crystal; system; functional; remark; ¹⁷O QCC (C_Q) [MHz]; asymmetry parameter η of the electric field gradient tensor
am-InGaZnO4; "O atom (bonded to 3 In and 1 Zn; 3.62 Å from the defect) at an O vacancy (charge 0; the missing O was bonded to 1 In and 3 Zn; nearest metals In at 1.5 Å, Zn at 2.0 Å, Zn at 2.1 Å, Zn at 2.2 Å and Ga at 3.9 Å)"; DFT-r2SCAN; "such values missed their lab check; a learned potential made the glass"; -2.09; 0.48